Formula & Space group & Functional & Ionisation potential at the HSE06 level [eV] & HSE06 electron affinity of the most stable surface [eV] \\
\hline
(010)-oriented orthorhombic Na$_3$AlP$_2$ surface & Ibam & HSE06, as a correction to r2SCAN+rVV10 & 3.09 & 0.89 \\